Simulation summary

compound & symmetry & system & functional & remark & result \\
\hline
BaPbZr2O6 & Imm2, orthorhombic & - & DFT-LDA & - & enthalpy of formation -3.36 eV/atom \\
TiNi4Cu & F-43m, cubic & substitutional Fe on the Cu site, sublattice concentration 1/4 & HSE06 hybrid DFT & - & DOS within ~0.4 eV of E_F 0.436 states/eV per atom; spin polarisation in the vicinity of the Fermi level -10.32 %; net μ_spin per cell 9.127 μ_B; highest spin magnetic moment among all atomic sites 3.565 μ_B \\
Ti6VSb2 & P-62m & neutral Ti vacancy (13-fold site), 27-atom cell & DFT (PBEsol) & - & DOS within ~0.4 eV of E_F 1.065 states/eV per atom \\
SiTe & R-3m, rhombohedral & two-dimensional crystal, 1 layer thick & rev-vdW-DF2 & - & DOS within ~0.2 eV of E_F 0.170 states/eV per atom \\
Ba3Cu4P4 & P-3m1, trigonal & substitutional Sr on the Ba site (site 2 of 2), sublattice concentration 1/9 & r2SCAN+SOC & doubtful: it includes the strain energy of another functional's geometry & energy of substitution -0.13 eV \\
Ca4In2O & I4_1/amd, tetragonal & - & DFT-LDA & - & DOS within ~0.4 eV of E_F 0.339 states/eV per atom \\
beta-W & - & substitutional Cd atom (14-fold site), sublattice concentration 1/32 & r2SCAN+SOC & doubtful: it includes the strain energy of another functional's geometry & energy of substitution 2.77 eV \\
Hf4Ir3Zn & I4/mmm, tetragonal & neutral B interstitial, 32 atoms per supercell, pure elements as reference & MACE-MPA-0 (machine-learned potential) & - & energy of formation -0.25 eV \\